Calculated properties

- YHfP2 (11-20) surface in #166, thickness t = 3.8 Å: r2SCAN+SOC (remark: doubtful) DOS within ~0.2 eV of E_F 0.491 states/eV per atom
- NbVMn2, (110) surface slab, ≈10 Å thick, Mn → Re substitution at the outermost Mn sites: rev-vdW-DF2 DOS within ~0.2 eV of E_F 0.812 states/eV per atom
- CaCoSi in P4/nmm, (100) surface, 5.8 Å film: DFT-r2SCAN DOS within ~0.2 eV of E_F 0.576 states/eV per atom
- Ni2AgIn2, (0001) surface slab, slab thickness of about 10 Å, indexed in the ordered cell, In atoms nearest the surface replaced with Pd: DFT-PBEsol DOS within ~0.2 eV of E_F 0.598 states/eV per atom
- TaRu5 (10-10) surface in #189, thickness t = 16.4 Å: DFT-r2SCAN DOS within ~0.2 eV of E_F 1.013 states/eV per atom
- ZrNbRuC in P-6m2, (11-20) surface, 6.2 Å film: r2SCAN+SOC DOS within ~0.2 eV of E_F 0.554 states/eV per atom
- Sc2SbTe in #166: DFT-HSE06 DOS within ~0.2 eV of E_F 0.418 states/eV per atom, Fermi velocity averaged over the Fermi surface 5.983 10⁵ m/s
- BaSr2Cu in #166: DFT (LDA) DOS within ~0.2 eV of E_F 1.116 states/eV per atom, Fermi velocity averaged over the Fermi surface 2.363 10⁵ m/s
- TiAlN (100) surface in #119, thickness t = 4.2 Å: HSEsol DOS within ~0.2 eV of E_F 0.486 states/eV per atom
- TaWMo2P4 in #156: DFT-r2SCAN DOS within ~0.2 eV of E_F 0.393 states/eV per atom
- CdSnBi2 in I-42d: DFT-PBEsol DOS within ~0.2 eV of E_F 0.104 states/eV per atom, Voigt–Reuss–Hill shear modulus 12.11 GPa, E_VRH 32.73 GPa, elastic modulus C11 46.63 GPa, elastic modulus C12 32.23 GPa, elastic modulus C13 31.49 GPa
- Zr2NiGe2 in #12: DFT-HSE06 DOS within ~0.2 eV of E_F 0.391 states/eV per atom
- V2RhPd2 (001) surface in #139, thickness t = 9.4 Å: vdW-DF-cx DOS within ~0.2 eV of E_F 0.725 states/eV per atom
- ScRhCuSi2 (100) surface in #119, thickness t = 3.8 Å: HISS DOS within ~0.2 eV of E_F 0.441 states/eV per atom
- SrAu2Al2, (100) film, about 9 Å thick (on the ordered crystal's own axes), with Ga for the outermost Al: DFT-r2SCAN DOS within ~0.2 eV of E_F 0.643 states/eV per atom
- Mg6AuBi2 in P-62m, (10-10) surface, 19.8 Å film: DFT-HSE06 DOS within ~0.2 eV of E_F 0.131 states/eV per atom